PBEsol+DMFT run on La2CoAg (P21/m), -1.5% strain applied along the [010] axis finished: calculated band gap = 0.0 eV
HSE06 run on MgLa2HfO6 (R-3) finished: calculated smallest direct gap = 6.453 eV, hole mass (harmonic mean over directions) = 1.054 m_e
HSE06 run on stibivanite (Sb2VO5) (C2/c), FM (remark: doubtful: it includes the strain energy of another functional's geometry) finished: formation energy = -1.8 eV/atom
MACE-MPA-0 (machine-learned potential) run on Co4AuSn5 (P4/mmm) finished: formation energy = 0.1 eV/atom
SCAN run on Pb7S2SeTe4 (R3m) finished: calculated smallest direct gap = 0.711 eV
r²SCAN+D3(BJ)-ATM run on NbTe2 (P-6m2) finished: density of states within about 0.4 eV of the Fermi level = 0.747 states/eV per atom
PET-MAD-S 1.6 (machine-learned potential) run on PtAu4Mg4 (I4/mmm) (remark: without LO-TO splitting) finished: highest zone-center phonon frequency = 331 cm-1
PBEsol run on Sr2SiCN4 (C2/m), biaxially strained by -2.4% in the (001) plane, cell otherwise fixed finished: mean electron effective mass = 0.55 m_e
r2SCAN run on NaMnPO5 (P-1), [001]–[010] shear strain: +3% finished: calculated band gap = 1.1 eV
LDA run on W3Sn (Pm-3n) finished: volume = 16 Å³/atom
PBEsol run on TaSi5CGe5 (P3m1) finished: formation energy = 0.4 eV/atom
HSE06 run on Al5PSb4 (R3m) finished: volume = 27 Å³/atom
PET-MAD-S 1.6 (machine-learned potential) run on Sc3O4At (P4/mmm) finished: volume = 16 Å³/atom
HSE06 run on In2AlNAs2 (P-3m1) finished: calculated band gap = 0.0 eV
r2SCAN run on orthorhombic LaTiO3 (Pnma), -0.8% uniaxial strain along [001] finished: density of states within about 0.4 eV of the Fermi level = 0.477 states/eV per atom, energy relative to the unstrained cell = 0.476 meV/atom, uniaxial stress, positive in tension = -1.387 GPa
HSE06 run on MnCo2Ni9 (P4/mmm), at 4 GPa finished: spin polarisation near the Fermi level = -25.89 %, largest spin moment on one atom = 3.901 μB
HISS run on LuMn2Sn2 (I4/mmm), under biaxial strain of -4.5% in the (100) plane (remark: not the ground state) finished: density of states within about 0.2 eV of the Fermi level = 0.469 states/eV per atom, largest spin moment on one atom = 4.439 μB, energy relative to the unstrained cell = 32.59 meV/atom, mean in-plane stress, positive in tension = -5.305 GPa
HSE06 run on Sc3C2 (P-3m1) finished: density of states within about 0.2 eV of the Fermi level = 0.217 states/eV per atom, shear modulus (Hill average) = 37.10 GPa, Young's modulus (Hill average) = 95.37 GPa, elastic constant C11 = 228.1 GPa, elastic constant C12 = 64.10 GPa, elastic constant C13 = 18.70 GPa
r2SCAN run on Ca2ZnO3 (P-3m1) finished: volume = 12 Å³/atom
r²SCAN+D3(BJ) run on C12H8N2Se4 (P-1) finished: hole mass (harmonic mean over directions) = 1.443 m_e, shear modulus (Hill average) = 7.25 GPa, Young's modulus (Hill average) = 18.83 GPa, Poisson's ratio (Hill average) = 0.298
r²SCAN+SOC run on VPdPt (Fddd) (remark: doubtful: it includes the strain energy of another functional's geometry) finished: energy relative to the Pmmm order = -11.29 meV/atom
mBEEF run on PdGe (palladium monogermanide) (P63/mmc) finished: density of states within about 0.2 eV of the Fermi level = 0.421 states/eV per atom, mean Fermi velocity = 8.033 10⁵ m/s, energy relative to the Pnma structure = 102.1 meV/atom
PET-OMat-S (machine-learned potential) run on TaTi5C2 (Pm) finished: lowest optical phonon at the zone centre (negative if imaginary) = 33.47 cm⁻¹
MACE-MPA-0 (machine-learned potential) run on FeNi4Cd3 (P4/mmm) finished: formation energy = 0.1 eV/atom
HSE06 run on TiZnAl (P63/mmc) finished: volume = 15 Å³/atom
PBEsol run on M-yttrium tantalate finished: energy relative to the P21 structure = -55.87 meV/atom
HSE06 run on YInTi2O7 (Imma) (remark: doubtful) finished: hole mass (harmonic mean over directions) = 0.959 m_e
PBEsol run on HfSn3O8 (P422) finished: onset of strong absorption (10 per μm) = 3.419 eV, reflectance at 589 nm = 17.92 %, refractive index at 589 nm = 2.463, extinction coefficient at 589 nm = 0.094, refractive index at 193 nm = 2.318, extinction coefficient at 193 nm = 0.768
GW (G0W0 from HSE06) run on KTlO (C2/m), +1.6% strain applied along the [100] axis finished: calculated smallest direct gap = 2.968 eV
HSE06 run on MnAlB (C2/m), under biaxial strain of +1.2% in the (001) plane finished: calculated band gap = 0.7 eV
vdW-DF3-opt1 run on Ta5Nb (P-3m1), +1.5% uniaxial deformation along [0001], cell otherwise fixed finished: density of states within about 0.2 eV of the Fermi level = 1.350 states/eV per atom
r2SCAN run on W2Pd2AgAu (Imma), at 8 GPa finished: longest distance from Au to its first shell of neighbours = 2.904 Å, change in volume = -3.657 %